DFT results

- In₂CrO₅ [Pnma], double counting: following, bands: r2scan, kelvin: 600: r²SCAN+DMFT at 600 K share of the density of states projected onto magnetic ions at the poorer edge of that gap 0.00 %
- KCu₂Cl₄F [P1̄]: r2SCAN crystal density 2.87 g cm⁻³, E_compound − E_competing phases 14 meV atom⁻¹, cohesive energy 3.18 eV/atom